Computed values

According to r2SCAN+rVV10, the band of the bend of CH bonded to two C and O (mixed with the umbrella of CH3 bonded to C; 3 modes per cell) at the reacting site after the step O-SiMe3* + [AlMe2(OiPr)]2 → O-Al2Me3(OiPr)2* + SiMe4 (earlier: SiMe3(NMe2) binds at O-H and loses NMe2 as HNMe2) on OH-terminated α-cristobalite SiO2(101) with 4.9 single Si-OH groups per nm² (1.6 nm² supercell) (remark: such values missed their lab check in r2SCAN+rVV10; the product may have lower forms) has an intensity-weighted mean harmonic frequency of 1369 cm⁻¹.

At the harmonic transition-state theory on RPBE//rev-vdW-DF2 level, the reaction Rh(CH2CHCHCH2)(Cp)* → Rh(CH2CHCCH2)(Cp)* + H* on Rh(111) precovered with 10.2 O per nm² (1.57 nm² surface supercell) (remark: any barrier to entering the layer is left out; may be too fast, as any rise to the separated fragments isn't counted) shows a log10 of the unblocked reaction probability per gas-surface encounter at 300 °C (no blocking by the layer) of -18.2.

At the hybrid DFT (HSE06) level, an interstitial Ni atom in alpha-alumina [R-3c] (charge +1, spin 1/2, about Ci symmetry, nucleus: Ni with 6 O at 2.01 to 2.13 Å and 2 Al at 2.18 Å, part of the defect and with the most spin) shows a spin-up minus spin-down electron count in the atom's Voronoi cell of 0.908 electrons, a net s-electron spin within the atom's projector augmented-wave sphere of 0.005 electrons and an atomic d spin population ρd (PAW sphere) of 0.905 electrons.

At the r2SCAN-D4/SMD//B3LYP-D4 level, Si–O bond cleavage in SiF3-OSiH3 (a cluster model of SiO2) by aqueous NH2OH attacking through its O atom (3 additional explicit waters, etchant concentration 1 mol/L, associative mechanism, alternative to the lowest-energy path located) (remark: this method missed its lab check) shows an overall free-energy barrier ΔG‡ (25 °C, largest climb from the reactants or any earlier minimum) of 43.6 kJ mol⁻¹.

At the harmonic transition-state theory on rev-vdW-DF2 level, the reaction Si3H8* → SiH3SiHSiH3* + H* on Si-terminated tetragonal MoSi2(112) precovered with 2.4 (CH3)3CN per nm² (1.65 nm² surface supercell) (remark: this method missed its lab check on clean surfaces' barriers; the barrier may be too low, as DFT didn't follow the whole path) shows a decadic logarithm of the forward rate coefficient in s⁻¹ at 200 °C of 3.9, a decadic logarithm of the forward rate coefficient in s⁻¹ at 300 °C of 5.2, a decadic logarithm of the forward rate coefficient in s⁻¹ at 400 °C of 6.2 and a log10 of the unblocked reaction probability per gas-surface encounter at 300 °C (no blocking by the layer) of -8.1.

At the PBEsol on r2SCAN geometries level, Sb incorporated on the Ti sublattice in cubic TiN (titanium nitride) [Fm-3m] (remark: not checked against measurements) shows a defect formation energy of dissolved Sb, chemical potentials fixed by bulk Sb and bulk Ti of 8.08 eV.

According to DFT (PBEsol), Au solute occupying a host-atom site in the Σ5 (310)/[001] symmetric tilt GB of fcc Cu (40-site bicrystal (narrowest width 3.6 Å, GBs 12 Å apart) with one Au per 0.20 nm² of GB, stretched normal to the GB plane at 0 K with the lateral cell vectors frozen) (remark: not checked against measurements; too small to tell from the scatter between runs) has a change in ideal tensile strength relative to the clean grain boundary of 0.6 %.

At the DFT (r2SCAN) level, a Zn atom (bonded to 4 O; 3.74 Å from the defect) at interstitial H (charge -1; as a hydroxyl; nearest metals Zn at 2.3 Å, Zn at 2.7 Å, Zn at 2.7 Å, Ga at 2.8 Å and In at 2.8 Å) in amorphous In-Ga-Zn oxide (In:Ga:Zn = 1:1:4) (remark: such values missed their lab check; a learned potential made the glass; metals trap two of the electrons, and in HSE06 such forms are almost never as stable as charge +1; includes a lasting rearrangement of the glass) shows a ⁶⁷Zn NQCC (C_Q) of -13.2 MHz and an asymmetry parameter of the nuclear quadrupole interaction of 0.63.

At the harmonic transition-state theory on optB88-vdW//rev-vdW-DF2 level, the elementary step *N2H4 → 2 *NH2 on Mo(321) in the presence of 12.6 preadsorbed NH species per nm² (1.11 nm² surface supercell) (remark: the same calculation in rev-vdW-DF2 missed its lab check on clean surfaces' barriers; the barrier may be too high, as the path starts above the reactants' lowest state; any barrier to entering the layer is left out) shows a log10 of the unblocked reaction probability per gas-surface encounter at 300 °C (no blocking by the layer) of 0.0.

At the rev-vdW-DF2 level, the reaction Ir(CO)* → Ir* + CO* on Si-terminated IrSi(011) (axes b < a < c) precovered with 15.3 Si per nm² (1.57 nm² surface supercell) (remark: this method missed its lab check on clean surfaces' barriers; the barrier may be far too high, as the path may not begin at the reactant's lowest pose; the surface itself rearranges; the layer is metastable; only an estimate, as no saddle converged) shows a change in transition-state energy from the clean surface, with both energies relative to the gas of -2.11 eV.

At the r2SCAN ΔSCF level, an O atom (neighbours Ga at 1.91 Å (which has 4 O), Ga at 1.98 Å (5 O), In at 2.27 Å (6 O), In at 2.40 Å (3 O); 2.51 Å from the defect) at an O vacancy with one H 2.6 Å away (charge -1; as H on metal; the missing O was bonded to 2 In and 1 Ga; the metals nearest to the vacant site are In at 1.4 Å, In at 1.9 Å, Ga at 2.2 Å, In at 3.4 Å and In at 3.4 Å) in amorphous indium gallium oxide with an atomic In:Ga ratio of 2:1 (remark: not checked against measurements; a learned potential made the glass; metals trap two of the electrons, and in HSE06 such forms are almost never as stable as charge +1; without the cell's charged background, about 0.2 eV higher per unit of positive charge) shows an O 1s BE shift vs. mean O BE of the defect-free film of 0.30 eV.

At the r2SCAN+rVV10 level, the reaction Si-O + H2S → Si-SH + H-O of one molecule with one Si-O bond in amorphous SiOCN with 11% H (modelled as Si40O40N18C10H14) (at one 1.68 Å bond picked for a low product, with the attacked Si bonded to 2 O, 1 N and 1 C, and the leaving O to 2 Si at an angle of 153° to the bond) (remark: the glass is a bond-switching model) shows a calculated Γ-point band gap of the cell before the molecule is introduced of 4.68 eV, a calculated zone-centre energy gap of the cell before the neighbouring molecule reacts of 4.59 eV, a calculated E_LUMO − E_HOMO at Γ for the TS cell of 3.83 eV and a calculated zone-centre energy gap of the cell at the product geometry of 4.72 eV.

According to ωB97M-V/C-PCM//B3LYP-D4, the H3PO4-promoted aqueous hydrolysis of the Si-Si bond of SiHF2-SiH3 (Si cluster model) (extra explicit waters: 3, etchant: 1 M, mechanism: associative) (remark: this method missed its lab check; the change with temperature is unreliable) has a decadic logarithm of the Eyring–Polanyi rate per bond in s⁻¹ at 80 °C with etchant at 1 mol dm⁻³ of -5.2 and a decadic logarithm of the Eyring–Polanyi rate per bond in s⁻¹ at 160 °C with etchant at 1 mol dm⁻³ of -3.7.

According to DFT (r2SCAN), substitutional Cl_Si at the coincidence-site interface of C54-structure TiSi2(001) with wurtzite-structure AlN(000-1) terminated by N (area per solute 0.79 nm², commensurate at 4:9 surface cells, twist angle of 0.1°, in-plane strains of 2.5% and 1.9% in AlN, lattice axes labelled a < b < c) (remark: not checked against measurements; an idealized interface, with no sites tried inside the AlN; may depend strongly on the coverage; the conductor would break within itself first; the fracture surfaces are metastable) has a free-surface segregation energy (substitutional, bulk TiSi2 reference, solute on the TiSi2 fracture face, negative = binding) of -4.33 eV.

According to HSE06 ΔSCF on r2SCAN+rVV10 geometries, a Zr atom (bonded to 4 Cl, and to 3 F of the surface) of intact adsorbed ZrCl4 on fluorinated (-111) facet of m-HfO2 (θ_F = 18.3 nm⁻²) (adsorption density 0.76 nm⁻²) (remark: its lab check passed, but had no case like this; the surface is metastable, as it has a lower form; partly dissociated, with a bond stretched by over 18%; its calibration, in a metal, may not carry over; less sure for a transition metal in a compound) has a Zr 3d5/2 core-level binding energy (CLBE, from the surface's pre-adsorption vacuum level, aligned to one measured peak) of 188.92 eV.

At the binary-encounter-Bethe (BEB) theory on G0W0 levels//ωB97X-D3(BJ) level, gaseous BCl2(O2CH) (name: dichloro(formato)borane) (remark: not checked against measurements) shows a total electron-impact ionization cross section at 12 eV of 0.00797 Å², a total electron-impact ionization cross section at 15 eV of 1.03 Å², a total electron-impact ionization cross section at 20 eV of 3.63 Å², a total electron-impact ionization cross section at 30 eV of 7.77 Å², a total electron-impact ionization cross section at 50 eV of 11.6 Å² and a total electron-impact ionization cross section at 70 eV of 12.6 Å².